First-principles data

formula	symmetry	case	method	mean density of states in a window of roughly ±0.2 eV centred on EF [states/eV per atom]
tetragonal Ti5IrGa2	I4/mmm, #139	(100) slab, 11.3 Å film	MS1	1.001